Simulation summary

We ran GGA-PBEsol on SnAuSbTe3 (P2_1/m, No. 11) and found that its volume per atom is 29 Å³/atom.
When TiSSe (Cmc2_1, No. 36) is calculated with rVV10, the volume per atom is 21 Å³/atom.